Computed values

AlF3 (Pm-3m), Ga substituting for Al, 1 in 16 | DFT (PBEsol) | energy of substitution 3.93 eV